Calculated properties

BaO6SnZr2 [P4/mmm] by DFT-PBE => computed band gap 2.8 eV
2H-CSi, -0.5% uniaxial strain along [0001] by HSE06@PBE => computed band gap 3.2 eV [measured: unstrained CSi (2H, P63mc): band gap = 3.2 eV]
N3Sc2Y [C2/m], +1.5% uniaxial strain along [010], other dimensions held by DFT (LDA) => computed band gap 0.0 eV
Se2Zr [P-3m1] by hybrid DFT (HSE06) (remark: doubtful: the step to a band edge, which was taken from another method's bands, may not hold here) => computed band gap 0.6 eV [measured: optical gap = 1.2 eV (C6 (CdI2 type), 298 K)]
AsCdClZn [P3m1] by LAK => computed band gap 0.0 eV
Sn2Ge3Si3 [Cm], -0.8% uniaxial strain along [001] by DFT (r2SCAN) => computed band gap 0.0 eV
Si5Sn3 [R3m], on the lattice of Ge3Si5 by DFT (r2SCAN) => computed band gap 0.0 eV
LuO4Ta [P2/c] by DFT-PBE => computed band gap 4.3 eV